First-principles data

Q: What does SevenNet-l3i5 (machine-learned potential) give for orthorhombic Mg5Zn2O7 [Immm]?
A: The lowest zone-center optical phonon frequency (negative if imaginary) is 107.9 1/cm.

Q: What does GGA-PBEsol give for tetragonal TiHfCN [P4/mmm] ([001] axis strained by +1.6%, remaining dimensions unchanged)?
A: The nearest-neighbor distance averaged over all atoms is 2.220 Å, the shortest Hf–neighbor distance in the first coordination shell is 2.220 Å and the maximum first-shell bond length around hafnium is 2.229 Å.

Q: What does GGA-PBE give for hexagonal HfSeTe [P-6m2] (remark: doubtful: it includes the strain energy of another functional's geometry)?
A: The formation enthalpy is -0.9 eV/atom.

Q: What does MS2 give for L10 AuCu [P4/mmm] (remark: doubtful)?
A: The Fermi-surface average of vF is 9.394 10⁵ m/s.

Q: What does GGA-PBE give for trigonal In6As3SbP2 [P31m] ([0001] axis strained uniaxially by -1%) (remark: doubtful: so small a gap may close between the k-points)?
A: The calculated bandgap energy is 0.1 eV.

Task: estimate the GGA-PBEsol result for orthorhombic ordered Zr0.75Hf0.25O2 [Pmm2] ([100] axis strained uniaxially by +1.5%) (remark: doubtful).
Answer: orientationally averaged effective hole mass (harmonic average) 1.596 mₑ

Task: estimate the AM05 result for hexagonal Ti3Ir3GeSi2 [P-62m].
Answer: density of electronic states g(E) within roughly 0.2 eV on either side of the Fermi level 0.679 states/eV per atom

Q: What does SevenNet-0+D3(BJ) (machine-learned potential) give for In2Ga2SSe3 [P3m1] (-1% uniaxial strain along [11-20])?
A: The atomic volume is 26 Å³ per atom.